Calculated properties

Within PBEsol ΔSCF on r2SCAN+rVV10 geometries, a surface Ga atom (bonded to 3 N, and to O of the adsorbate; level with the adsorbate-free surface's top heavy atom; one of 2 alike) beside reacted RuO4 (split into O3Ru (on Ga and N) and O (on Ga)) on bare GaN(10-10) (coverage 1.01 per nm²) (remark: its lab check passed, but had no case like this; its calibration, in a metal, may not carry over; other products may be lower) is found to have a Ga 2p3/2 core ionization energy (relative to the vacuum level of the surface with no adsorbate, calibrated using one experimental peak) of 1121.69 eV.
A surface Ga atom (bonded to 4 O; 0.1 Å below the adsorbate-free surface's top heavy atom; one of 2 alike) beside reacted SiHMe3 (split into C3H9Si (on O) and H (on Ga)) on beta-Ga$_2$O$_3$ (010) (clean surface) (adsorption density 0.73 nm⁻²) was studied in r2SCAN ΔSCF on r2SCAN+rVV10 geometries (remark: its lab check passed, but had no case like this; the surface is metastable, as it has a lower form; its calibration, in a metal, may not carry over; other products may be lower), where its Ga 2p3/2 core ionization energy (relative to the vacuum level of the surface with no adsorbate, calibrated using one experimental peak) equals 1123.17 eV.